Calculated properties

[r²SCAN+rVV10] Ge₃₁NbTe₈Se₂₄ (No. 160): bulk modulus = 37 GPa
[GGA-PBEsol] Hf₅Si₃N (No. 193): volume = 15.9 Å³/atom
[GGA-PBEsol] Ba₂B₂O₅ (No. 2): density = 4.45 g/cm³, energy above competing phases = 15 meV/atom
[r²SCAN+U] CuMgVO₄ (No. 74): formation energy = -2.19 eV/atom
[r²SCAN] TaSiP (No. 129): shear modulus = 116 GPa, Young's modulus = 288 GPa
[r²SCAN] Zr2MoBN2 (Cmcm), (010) surface, slab: large: adsorption energy of NH3 by r2SCAN = -1.05 eV
[r²SCAN] RuTaO₄ (No. 109): formation energy = -2.22 eV/atom
[r²SCAN] SrCaPrSbO6 (P-1) (remark: 4f levels left out): calculated band gap = 4.25 eV
[a learned potential, on a structure that the potential relaxed and DFT didn't] KGe₂ (No. 166): volume by a learned potential, on a structure that it relaxed and DFT didn't = 32.10 Å³ per atom, formation energy by a learned potential, on a structure that it relaxed and DFT didn't = -0.028 eV per atom, energy above rivals by a learned potential, on a structure that it relaxed and DFT didn't = 121 meV per atom
[r²SCAN] LiMgCuAl(111̄) slab (No. 8): surface energy = 0.99 J/m2
[r²SCAN+rVV10] NaSrRu₃As₃ (No. 129): mean surface energy of the equilibrium shape = 0.82 J/m², share of the equilibrium shape on its main form of face = 62 %, flatness of the equilibrium shape = 3.52, elongation of the equilibrium shape = 1, sphericity of the equilibrium shape = 0.72, formation energy of a 5 nm particle = -0.486 eV per atom
[r²SCAN+rVV10] In3GaN4 (I-42m): formation energy = -0.26 eV/atom
[r²SCAN] Co₂MoN₃ (No. 44): formation energy = -0.14 eV/atom
[r²SCAN] TiPt₂Cd(001) slab (No. 59): surface energy = 1.33 J/m2
[r²SCAN+rVV10 for the defects, against the other code's G0W0 band edges] CdSb₂O₆ (No. 150): p-type doping limit above G0W0's valence-band top = 2.23 eV, n-type doping limit below G0W0's conduction-band bottom = -1.42 eV
[r²SCAN] CsB₃C₂N₂ (No. 174): shear modulus = 51 GPa, Young's modulus = 126 GPa